DFT results

| Formula | Space group | Case | Functional | Remark | ΔEf [eV] |
|---|---|---|---|---|---|
| ordered CdSe0.5Te0.5 | Pmm2, no. 25 | V_Cd^0 center (site 1 of 6), 24-atom cell, from the pure elements | DFT-HSE06 | doubtful: it includes the strain energy of another functional's geometry | 4.21 |
| Sr4Mg3Al | P4/mmm, no. 123 | V_Mg^0 center (14-fold site), 32-atom cell, from the pure elements | DFT-PBEsol | - | 0.65 |